Simulation summary

- CdI2-type magnesium dichloride: r2SCAN+rVV10 E_form -2.23 eV/atom [experimental value: MgCl2 (hexagonal, R-3m): formation enthalpy = -641.3 kJ/mol (298 K)]
- tetragonal NaPrTe2 (space group #141): r2SCAN+rVV10 E_form -1.56 eV/atom
- Ba3BiO5 (space group P21/c): r2SCAN+rVV10 E_form -2.39 eV/atom
- triclinic Y7Cu16TiO32 (space group #1): DFT-HSE06 E_form -1.70 eV/atom
- hexagonal Ba3NiC6 (space group #176): r2SCAN+rVV10 E_form -0.13 eV/atom
- W3GaSi5 (space group C2): DFT-r2SCAN E_form -0.22 eV/atom
- Li2VF6 (space group P2/m): DFT-r2SCAN E_form -3.17 eV/atom
- monoclinic ZrRhIr2Au2 (space group #12): DFT-r2SCAN E_form -0.46 eV/atom
- triclinic Cr7IrNb8O32 (space group #2): r2SCAN+U E_form -2.65 eV/atom
- TlAuS2 (space group P4212): DFT-HSE06 E_form -0.18 eV/atom
- cubic CdBe3Te4 (space group #215): r2SCAN+rVV10 E_form -0.41 eV/atom
- triclinic Ni3Ta7O20 (space group #2): DFT-r2SCAN E_form -2.70 eV/atom
- silver subfluoride (Ag2F) (space group #164): SCAN E_form -0.83 eV/atom [experimental value: formation enthalpy = -0.729 eV/atom (298.15 K)]
- monoclinic YCu16Zn7AlSi7Te32 (space group #8): HSEsol E_form -0.33 eV/atom
- triclinic HgCd15Ge16N32 (space group #1): r2SCANh E_form -0.09 eV/atom
- rhombohedral KBa6SrBi3Te3 (space group #146): r2SCAN+rVV10 E_form -1.51 eV/atom
- triclinic Gd8AuGa7O24 (space group #2): DFT-r2SCAN E_form -2.77 eV/atom
- tetragonal RaCN2 (space group #140): r2SCAN+rVV10 E_form -0.91 eV/atom
- triclinic Cu16SiB15NSe31 (space group #1): r2SCANh E_form -0.24 eV/atom
- NaReN2 (space group P63/mmc): r2SCAN+rVV10 E_form -0.56 eV/atom
- rhombohedral CsTh3N4 (space group #166): r2SCAN+rVV10 E_form -1.53 eV/atom
- BaTcO3 (space group Pm-3m): DFT-r2SCAN E_form -2.42 eV/atom
- orthorhombic RbCa3Ge4 (space group #59): DFT-r2SCAN E_form -0.60 eV/atom
- trigonal CaRu2O6 (space group #162): DFT-r2SCAN E_form -1.66 eV/atom